formula  symmetry  system  functional  remark  result
antiferrodistortive strontium titanium trioxide  -  substitutional Ni impurity at the Ti site (NiTi), charge 0, atom: Sr with 12 O at 2.68 to 2.87 Å and 1 Ni at 3.33 Å, 3.3 Å from the defect  r2SCAN  -  Sr Bader charge q (ground state) 1.63 e; Δq_Bader(Sr) relative to the pristine bulk 0.00 e
gaseous PbOCl  -  name: chlorooxolead  binary-encounter-Bethe (BEB) theory on G0W0 levels//ωB97X-D3(BJ)  this method missed its lab check; too low, as an outer core shell is left out  peak electron-impact TICS 9.22 Å²
Cu2O (red copper oxide)  Pn-3m  Zn–Na complex (ZnCu–NaCu), global-minimum configuration found for each charge state  HSE06  not checked against measurements  lowest principal value of the elastic dipole tensor for q = +1, EF = E_VBM (positive = expansive) 6.2 eV; P2 (principal elastic dipole components ordered P1 ≤ P2 ≤ P3, positive = expansive), q = +1, EF = E_VBM 7.1 eV; maximum eigenvalue of the elastic dipole tensor Pij for q = +1 and EF = E_VBM (positive = expansive) 9.1 eV
Bi diffusion along the coincidence interface of Cu(111) with bcc Ta(110)  -  matched at 14:10 surface cells, rotated by 10.2°, Ta strained by 3.1% and -2.7%  RPBE  the same calculation in r2SCAN missed its lab check; an idealized interface  energy of Bi in the substitutional position above its ground-state configuration there 0.00 eV; ΔE(Bi_Cu–V_Cu) vs. the lowest-energy Bi configuration there 0.08 eV
β-trisilicon tetranitride  P6_3/m  substitutional Nb impurity at the Si site (NbSi), defect charge -1, total spin 1, approximate point group Cs  HSE06  -  net spin magnetization summed over all N sites 0.42 electrons; net spin magnetization summed over all Nb sites 1.38 electrons; net spin magnetization summed over all Si sites 0.20 electrons
amorphous Ga-Zn oxide (Ga:Zn = 2:1)  -  Ga atom (bonded to 6 O; to 5 O without the defect; 2.70 Å from the defect) at an O vacancy holding two H (charge +2; as one H on metal and a hydroxyl; the missing O was bonded to 2 Ga and 1 Zn; nearest metals Ga at 1.7 Å, Zn at 2.0 Å, Ga at 2.5 Å, Zn at 2.9 Å and Ga at 3.1 Å)  r2SCAN  such values missed their lab check; a learned potential made the glass; includes a lasting rearrangement of the glass  NQCC C_Q for Ga-71 -12.3 MHz; quadrupole asymmetry parameter η 0.88
one nitrogen atom introduced into the amorphous TaC structure  -  averaged over structural models, ZPE neglected  r2SCAN  not checked against measurements; a cell of the glass isn't fully settled; the settled glass's own saddles weren't calculated, which makes the barrier unsure; the chain of hops may not join up in DFT; an unconverged hop may be higher; for H in metallic glasses such barriers are mostly above the measured ones; a learned potential made the glass  overall activation barrier per atom for permeation from N2 in the gas phase 1.88 eV
fluorinated ZnO(10-10) surface of wurtzite, 11.9 F per nm²  -  surface O atom (bonded to 2 Zn, and to Cl of the adsorbate; 1.6 Å below the adsorbate-free surface's top heavy atom) beside reacted ClF3 (split into ClF2 (on O and Zn) and F (on Zn)), surface concentration Γ = 0.75 nm⁻²  PBEsol ΔSCF on r2SCAN+rVV10 geometries  its lab check passed, but had no case like this; the surface is metastable, as it has a lower form; other products may be lower; less sure, as electrons probably drifted into a level that the hole pulls down  EB(O 1s) (adsorbate-free surface E_vac = 0, calibrated to one experimental line) 539.36 eV; O 1s binding energy shift relative to the substrate peak 2.17 eV
elementary step SiH2Cl2* → SiHCl2* + H* on the Si termination of tetragonal WSi2(112) at 14.5 nm⁻² O precoverage  -  supercell area of 1.24 nm²  RPBE//rev-vdW-DF2  the surface itself rearranges; the layer rearranges into a higher form than its reference, and a lower one may exist; an adsorbed state may be short-lived; the layer rearranges into a lower form than its reference; the layer has a lower arrangement that the search missed; the barrier may be too high, as the path starts above the reactants' lowest state; may include a further rebuilding of the surface  reverse Ea relative to isolated adsorbed products 1.87 eV
NbB2 (niobium diboride)  P6/mmm  substitutional Sn impurity at the B site (SnB)  r2SCAN  not checked against measurements; the ideal crystal is unstable in this method  Sn impurity formation energy, referenced to bulk Sn and bulk B 8.45 eV
H–Ge(100)(2×1) with one Ge–H bond per dimer atom  -  band of the rock of CH3 bonded to N (mixed with the rock of CH3 bonded to C; rock of CH2 bonded to C and N; the higher in wavenumber of 2 such; one mode per cell) at the reacting site after the step Ge-H* + Hf(NEtMe)4 → Ge-NEtMe* + HfH(NEtMe)3, 1.3 nm² surface cell  r2SCAN+rVV10  not checked against measurements; the product may have lower forms  integrated IR absorption intensity per cell, polarised along the surface normal 0.1 km/mol
aq. reaction yielding SiH3(CH3) + SiF2(OH)(OP(O)(OH)2) from H3PO4 + SiF2(OH)(CH2SiH3)  -  solutes in molecular (undissociated) form, 1 M in pure water, implicit solvation only  DLPNO-CCSD(T)/CBS//B3LYP-D4 plus ωB97M-V/SMD solvation  checked against only a few measurements  Gibbs free energy of reaction at 25 °C -71.3 kJ/mol